formula  space group  method  remark  enthalpy of mixing ΔH_mix from the Fm-3m end members Rb2MnHgF6 and Cs2MnHgF6 [meV/atom]
CsRbMnHgF6  F-43m  PET-OMat-S (machine-learned potential)  doubtful: the cell and its end members may not have kept one structure  -27.59